According to r2SCAN meta-GGA, Heusler Ni2MnSn(111) has a surface energy of 1.7 J/m2. According to r2SCAN meta-GGA, NdGa3(10-10) in No. 194 has a surface energy of 1.0 J/m2. At the r2SCAN+rVV10 level, Rb3Bi2I6Br3(10-10) in No. 164 (remark: perhaps lowered by a distortion) shows a surface energy of 0.1 J/m2. At the r2SCAN+rVV10 level, RhSe2Cl7(010) in No. 14 shows a surface energy of 0.1 J/m2.